Simulation summary

r2SCAN run on monoclinic hafnia, oxygen-site sulfur paired with hafnium-site strontium (SO–SrHf), charge +2, on the O site with 3 Hf at 2.04 to 2.14 Å, atom: Sr with 7 O at 2.22 to 2.82 Å and 1 S at 3.00 Å, part of the defect finished: net Bader charge on Sr in the ground state = 1.60 e
r2SCAN run on tetragonal STO, strontium-site sodium paired with hydrogen at an interstitial site (Na_Sr–H_i), charge 0, atom: Sr with 1 H at 2.54 Å and 12 O at 2.62 to 2.94 Å, 2.5 Å from the defect finished: net Bader charge on Sr in the ground state = 1.62 e, change in Sr Bader charge relative to the perfect crystal = -0.01 e
r²SCAN+rVV10 run on one strontium atom on an unsupported 1T-PtSe2 monolayer with two selenium vacancies, one on each side, at the closest possible distance, at the site where it adsorbs finished: electrons lost by Sr according to Bader charge analysis = 1.51 e, μ_Sr (Hirshfeld) = 0.00 μB, total spin magnetic moment = 0.0 μB, r_min(Sr–Pt) = 2.85 Å, r_min(Sr–Se) = 2.98 Å